Computed values

## the transition state of the gas-phase ligand exchange Ni(CH2CHCH2)Cp + SiF4 → NiCpF + SiF3CH2CHCH2, singlet path, step 1 of 2
ωB97X-D3(BJ) results
remark: spin-contaminated
Ni-C distance (bond that the reaction breaks): 2.01 Å
Ni-C Mayer bond order (bond that the reaction breaks): 1.42
Si-F distance (bond that the reaction breaks): 1.70 Å
Si-F Mayer bond order (bond that the reaction breaks): 0.84
Ni-F distance (bond that the reaction forms): 2.26 Å
Ni-F Mayer bond order (bond that the reaction forms): 0.17

## initial complex of WO(C2H5)F3 with Zn(C2H5)2 on the gas-phase ligand-exchange pathway to WO(C2H5)2F2 + Zn(C2H5)F, multiplicity: singlet
PW6B95-D3(BJ)//ωB97X-D3(BJ) results
remark: not checked against measurements
enthalpy at 298 K relative to the separated reactants: -24.1 kJ/mol

## rhombohedral BaTiO3 (R3m), Bi on Ba's site, in the growth that favours it most, with chemical potentials relative to the elements of 0 eV for Bi and -4.71 eV for Ba
r2SCAN with HSE06 band edges + a polaron self-interaction correction results
remark: not checked against measurements
formation energy with Fermi level at valence band top (charge 0): 1.07 eV

## gaseous Pt(CH3)(NH2)(CO)2
ωB97X-D3(BJ) results
dipole moment: 1.59 D